Calculated properties

With r²SCAN+rVV10 shifted to the HSE06 gap, we obtain for Tl₅LaS₄ in #12 a calculated absorption onset energy minus bandgap of 0.98 eV, a direct absorption onset at α = 10 μm⁻¹ of 2.13 eV, a coefficient of direct absorption for 589 nm light of 8.5 per μm and a photovoltaic efficiency limit of a 0.5 μm film from direct optical transitions of 9.7 %.

Calculations on RbNaTlSb in #160 with r²SCAN+rVV10 shifted to the HSE06 gap yield a calculated absorption onset energy minus bandgap of 0.42 eV, a direct absorption onset at α = 10 μm⁻¹ of 1.46 eV, a coefficient of direct absorption for 589 nm light of 27 per μm and a photovoltaic efficiency limit of a 0.5 μm film from direct optical transitions of 20.2 %.

Calculations on Cs₂CuPuI₆ in #12 with r²SCAN+rVV10 shifted to the HSE06 gap yield a calculated absorption onset energy minus bandgap of 0.07 eV, a direct absorption onset at α = 10 μm⁻¹ of 4.46 eV, a coefficient of direct absorption for 589 nm light of 0.00 per μm and a photovoltaic efficiency limit of a 0.5 μm film from direct optical transitions of 8.4 %.

Calculations on cadmium stannate (Cd₂SnO₄) in #55 with r²SCAN shifted to the HSE06 gap yield a calculated absorption onset energy minus bandgap of 0.74 eV, a direct absorption onset at α = 10 μm⁻¹ of 3.55 eV, a coefficient of direct absorption for 589 nm light of 0.00 per μm and a photovoltaic efficiency limit of a 0.5 μm film from direct optical transitions of 6.3 %.

With r²SCAN+rVV10 shifted to the HSE06 gap, we obtain for Tl₂HgNpBr₈ in #10 a calculated absorption onset energy minus bandgap of 0.34 eV, a direct absorption onset at α = 10 μm⁻¹ of 3.96 eV, a coefficient of direct absorption for 589 nm light of 0.00 per μm and a photovoltaic efficiency limit of a 0.5 μm film from direct optical transitions of 8.8 %.

Calculations on calcium disulfide (CaS₂) in #140 with r²SCAN shifted to the HSE06 gap yield a calculated absorption onset energy minus bandgap of 1.10 eV, a direct absorption onset at α = 10 μm⁻¹ of 3.87 eV, a coefficient of direct absorption for 589 nm light of 0.00 per μm and a photovoltaic efficiency limit of a 0.5 μm film from direct optical transitions of 1.6 %.

With r²SCAN+rVV10 shifted to the HSE06 gap, we obtain for LiCuGeS₃ in #11 a calculated absorption onset energy minus bandgap of 0.01 eV, a direct absorption onset at α = 10 μm⁻¹ of 3.15 eV, a coefficient of direct absorption for 589 nm light of 4.2 per μm and a photovoltaic efficiency limit of a 0.5 μm film from direct optical transitions of 27.2 %.

Calculations on Ba₂LaZnSe₅ in #36 with r²SCAN+rVV10 shifted to the HSE06 gap yield a calculated absorption onset energy minus bandgap of 0.16 eV, a direct absorption onset at α = 10 μm⁻¹ of 1.57 eV and a photovoltaic efficiency limit of a 0.5 μm film from direct optical transitions of 26.4 %.

Calculations on K₃Ce₂NpN₆ in #12 with r²SCAN shifted to the HSE06 gap yield a calculated absorption onset energy minus bandgap of 0.37 eV, a direct absorption onset at α = 10 μm⁻¹ of 3.03 eV, a coefficient of direct absorption for 589 nm light of 0.00 per μm and a photovoltaic efficiency limit of a 0.5 μm film from direct optical transitions of 6.8 %.

Calculations on Li₁₂Mo₅O₁₇ in #2 with r²SCAN+U shifted to the HSE06 gap yield a calculated absorption onset energy minus bandgap of 0.23 eV, a direct absorption onset at α = 10 μm⁻¹ of 3.92 eV, a coefficient of direct absorption for 589 nm light of 5.1 per μm and a photovoltaic efficiency limit of a 0.5 μm film from direct optical transitions of 23.8 %.

With r²SCAN shifted to the HSE06 gap, we obtain for δ-yttrium sulfide in #11 a calculated absorption onset energy minus bandgap of 0.72 eV, a direct absorption onset at α = 10 μm⁻¹ of 3.66 eV, a coefficient of direct absorption for 589 nm light of 0.00 per μm and a photovoltaic efficiency limit of a 0.5 μm film from direct optical transitions of 4.1 %.

With r²SCAN+rVV10 shifted to the HSE06 gap, we obtain for CsScGeS₄ in #11 a calculated absorption onset energy minus bandgap of 0.39 eV, a direct absorption onset at α = 10 μm⁻¹ of 3.82 eV, a coefficient of direct absorption for 589 nm light of 0.00 per μm and a photovoltaic efficiency limit of a 0.5 μm film from direct optical transitions of 3.0 %.

With r²SCAN+rVV10 shifted to the HSE06 gap, we obtain for Tl₃La₂CeSe₆ in #12 a calculated absorption onset energy minus bandgap of 1.93 eV, a direct absorption onset at α = 10 μm⁻¹ of 4.55 eV, a coefficient of direct absorption for 589 nm light of 0.00 per μm and a photovoltaic efficiency limit of a 0.5 μm film from direct optical transitions of 2.8 %.

With r²SCAN+rVV10 shifted to the HSE06 gap, we obtain for NpOCl₄ in #87 a calculated absorption onset energy minus bandgap of 0.19 eV, a direct absorption onset at α = 10 μm⁻¹ of 2.96 eV, a coefficient of direct absorption for 589 nm light of 0.00 per μm and a photovoltaic efficiency limit of a 0.5 μm film from direct optical transitions of 7.1 %.

With r²SCAN+rVV10 shifted to the HSE06 gap, we obtain for Cs2GeTeS2 in C2/m a calculated absorption onset energy minus bandgap of 0.34 eV, a direct absorption onset at α = 10 μm⁻¹ of 3.54 eV, a coefficient of direct absorption for 589 nm light of 0.00 per μm and a photovoltaic efficiency limit of a 0.5 μm film from direct optical transitions of 6.1 %.

With r²SCAN+U shifted to the HSE06 gap, we obtain for BaCoNpO₅ in #15 a calculated absorption onset energy minus bandgap of 0.92 eV, a direct absorption onset at α = 10 μm⁻¹ of 3.70 eV, a coefficient of direct absorption for 589 nm light of 0.00 per μm and a photovoltaic efficiency limit of a 0.5 μm film from direct optical transitions of 1.2 %.